First-principles data

With DFT (LDA), we obtain for Mg<sub>2</sub>Pt<sub>3</sub>Al(010) surface (Cmmm, orthorhombic) (18.5 Å film) (remark: doubtful: it includes the strain energy of another functional's geometry) a specific surface energy of 2.02 J/m^2. With MEAM (force field), we obtain for the (100) surface of Nb5Fe (Cmmm) (4.5 Å film) a specific surface energy of 2.16 J/m^2. With hybrid DFT (HSE06), we obtain for Ti<sub>2</sub>W(010) surface (P2<sub>1</sub>/m, monoclinic) (4.5 Å film) (remark: doubtful: it includes the strain energy of another functional's geometry) a specific surface energy of 2.31 J/m^2. Calculations on Cs<sub>2</sub>BiF<sub>6</sub>(111) surface (Fm-3m, cubic) (16.1 Å film) with hybrid DFT (HSE06) (remark: doubtful: it includes the strain energy of another functional's geometry) yield a specific surface energy of 0.04 J/m^2. With DFT (LDA), we obtain for YNiZn<sub>3</sub>(010) surface (P2<sub>1</sub>/m, monoclinic) (6.0 Å film) (remark: doubtful: it includes the strain energy of another functional's geometry) a specific surface energy of 1.46 J/m^2. Calculations on YAsS(010) surface (Pnma, orthorhombic) (7.5 Å film) with PET-MAD-S 1.6 (machine-learned potential) yield a specific surface energy of 0.95 J/m^2. With MS0, we obtain for LaRhIn(10-10) surface (P-62m, hexagonal) (19.6 Å film) (remark: doubtful: it includes the strain energy of another functional's geometry) a specific surface energy of 1.06 J/m^2. Calculations on CsTiTe<sub>2</sub>(001) surface (C2/c, monoclinic) (5.9 Å film) with DFT (r2SCAN) yield a specific surface energy of 0.50 J/m^2. With EAM (force field), we obtain for AuAg<sub>5</sub>(110) surface (P4/mmm, tetragonal) (4.1 Å film) a specific surface energy of 1.01 J/m^2. With r²SCAN+D3(BJ)-ATM, we obtain for MgPdF<sub>6</sub>(10-10) surface (R-3, rhombohedral) (4.3 Å film) a specific surface energy of 0.92 J/m^2. Calculations on Cs<sub>2</sub>NiBr<sub>5</sub>(100) surface (I4mm, tetragonal) (15.0 Å film) with DFT (r2SCAN) yield a specific surface energy of 0.13 J/m^2. Calculations on the (10-10) surface of SrAgCu2Sb2 (P-3m1) (7.6 Å film) with SOGGA (remark: doubtful: it includes the strain energy of another functional's geometry) yield a specific surface energy of 0.90 J/m^2. With DFT (PBEsol), we obtain for the (110) surface of Sc2SbTe (P4/mmm) (8.7 Å film) a specific surface energy of 0.52 J/m^2. Calculations on MoAlN<sub>2</sub>(11-20) surface (P3m1, trigonal) (6.0 Å film) with DFT (r2SCAN) yield a specific surface energy of 1.25 J/m^2. Calculations on BiAs<sub>3</sub>Se<sub>6</sub>(010) surface (P2<sub>1</sub>/m, monoclinic) (5.7 Å film) with DFT (PBEsol) yield a specific surface energy of 0.40 J/m^2. Calculations on Mg<sub>5</sub>La<sub>4</sub>Y(101) surface (P4/mmm, tetragonal) (11.4 Å film) with BLYP (remark: doubtful: it includes the strain energy of another functional's geometry) yield a specific surface energy of 0.76 J/m^2. With DFT (PBEsol), we obtain for Sr<sub>3</sub>Ca<sub>4</sub>Zn(110) surface (P4/mmm, tetragonal) (8.2 Å film) a specific surface energy of 0.47 J/m^2. With HSE12s, we obtain for Hf<sub>2</sub>TaC<sub>2</sub>N(11-20) surface (P3m1, trigonal) (6.4 Å film) (remark: doubtful: it includes the strain energy of another functional's geometry) a specific surface energy of 3.49 J/m^2. Calculations on V<sub>3</sub>Rh<sub>2</sub>Pt(110) surface (P4/mmm, tetragonal) (5.7 Å film) with DFT (PBEsol) yield a specific surface energy of 2.91 J/m^2. With DFT (PBEsol), we obtain for Rh<sub>3</sub>Co<sub>4</sub>(11-20) surface (R3m, rhombohedral) (3.9 Å film) a specific surface energy of 2.70 J/m^2. With BEEF-vdW, we obtain for BaRhBiO<sub>6</sub>(11-20) surface (P312, trigonal) (8.1 Å film) (remark: doubtful: it includes the strain energy of another functional's geometry) a specific surface energy of 0.59 J/m^2. Calculations on the (11-20) surface of In5P4As (R-3m) (5.8 Å film) with hybrid DFT (HSE06) (remark: doubtful: it includes the strain energy of another functional's geometry) yield a specific surface energy of 0.80 J/m^2. Calculations on CdO(101) surface (I4/mcm, tetragonal) (8.0 Å film) with r²SCAN+rVV10 (remark: doubtful: it includes the strain energy of another functional's geometry) yield a specific surface energy of 0.93 J/m^2. In experiments on CdO (Fm-3m), the mean surface energy is 0.5 J/m² (rough surface enthalpy from heat of dissolution of powder, heat of solution calorimetry). With r²SCAN+rVV10, we obtain for LaNiSiN(100) surface (P4/nmm, tetragonal) (7.6 Å film) a specific surface energy of 1.83 J/m^2.